Task: estimate the r2SCAN result for Mg8Pd2Sn3 (space group Cmmm).
Answer: product of resistivity and electron mean free path along the least favourable axis 45.5 ×10⁻¹⁶ Ω m²

Q: What does r2SCAN give for U2Ir2In (space group P4/mbm, tetragonal)?
A: The product of resistivity and electron mean free path along the least favourable axis is 31.7 ×10⁻¹⁶ Ω m².

Q: What does r2SCAN give for CuPdRhSe4 (space group Imma, orthorhombic)?
A: The product of resistivity and electron mean free path along the least favourable axis is 77.0 ×10⁻¹⁶ Ω m².

Task: estimate the r2SCAN result for Ca2InSn5 (space group Pbam, orthorhombic).
Answer: product of resistivity and electron mean free path along the least favourable axis 15.3 ×10⁻¹⁶ Ω m²

Q: What does r²SCAN+rVV10 give for MnPdSb6 (space group C2/m, monoclinic)?
A: The product of resistivity and electron mean free path along the least favourable axis is 27.7 ×10⁻¹⁶ Ω m².

Q: What does r2SCAN give for MnNi5Zn4 (space group P4/mmm, tetragonal)?
A: The product of resistivity and electron mean free path along the least favourable axis is 14.2 ×10⁻¹⁶ Ω m² and the current spin polarization is 67 %.

Task: estimate the r2SCAN result for ZrIrZn11 (space group C2/m, monoclinic).
Answer: product of resistivity and electron mean free path along the least favourable axis 20.4 ×10⁻¹⁶ Ω m²

Task: estimate the r2SCAN result for SrLaMgIn (space group P4mm).
Answer: product of resistivity and electron mean free path along the least favourable axis 33.4 ×10⁻¹⁶ Ω m²

Q: What does r2SCAN give for Hf3CBi (space group Cmcm, orthorhombic)?
A: The product of resistivity and electron mean free path along the least favourable axis is 30.4 ×10⁻¹⁶ Ω m².

Task: estimate the r2SCAN result for Ta14NbIr (space group Cmmm, orthorhombic).
Answer: product of resistivity and electron mean free path along the least favourable axis 13.3 ×10⁻¹⁶ Ω m²

Task: estimate the r2SCAN result for PrOs4B4 (space group P42/n, tetragonal).
Answer: product of resistivity and electron mean free path along the least favourable axis 22.5 ×10⁻¹⁶ Ω m²

Q: What does r2SCAN give for SrCa2Ag3 (space group P4/mmm, tetragonal)?
A: The product of resistivity and electron mean free path along the least favourable axis is 12.5 ×10⁻¹⁶ Ω m².